{"formula": "Ti diffusion along the Σ7 (21-30)[0001] symmetric tilt grain boundary in hcp Ru", "xc": "RPBE", "remark": "the same calculation in r2SCAN missed its lab check", "ΔE_sub of Ti relative to the most stable Ti state there [eV]": 0.00, "ΔE(Ti_Ru–V_Ru) vs. the lowest-energy Ti configuration there [eV]": 1.31, "ΔE_int for Ti (interstitial or interstitialcy, relative to the most stable Ti state there) [eV]": 1.07}